Formula; System; Theory; Remark; log10(r_net / s⁻¹) per site at 150 °C, competing reactions neglected; log10(r_net / s⁻¹) per site at 250 °C, competing reactions neglected; log10(r_net / s⁻¹) per site at 350 °C, competing reactions neglected
Cu2O(100) with 5.6 bridging OH/nm² (model of native copper oxide); "reaction Ru(EtCp)2 → C14H17Ru* + H* (by C-H scission, and then H2O leaves to the gas; Ru(EtCp)2 = bis(ethylcyclopentadienyl)ruthenium) at a full inhibitor layer of (dimethylamino)trimethylsilane (bound by SiMe3(NMe2) + H* → SiC3H9* + C2H7N; 2.8 per nm²), 1.43 nm² cell, gas at 10 Pa"; transition-state theory on rev-vdW-DF2//r2SCAN+rVV10; "not checked against measurements; a higher saddle may lie on the way; a surface atom is drawn up, over an unknown barrier; an unconfirmed saddle; with estimated vibrations"; -32.6; -25.9; -21.3
Ru (0001), bare; "reaction [C6H17N2Si]* + HfCp(NMe2)3 → NMe2* + [C6H17N2Si]Hf(C5H5)(NMe2)2* (HfCp(NMe2)3 = (cyclopentadienyl)tris(dimethylamido)hafnium) at a full inhibitor layer of bis(dimethylamino)dimethylsilane (bound by SiMe2(NMe2)2 → SiC6H17N2* + ½ H2; 1.9 per nm²), 1.57 nm² cell, gas at 10 Pa"; transition-state theory on rev-vdW-DF2//r2SCAN+rVV10; "not checked against measurements; a structure isn't fully relaxed; from a constrained structure, not a true saddle; the final products' energy is unknown; with estimated vibrations"; -39.0; -32.9; -28.7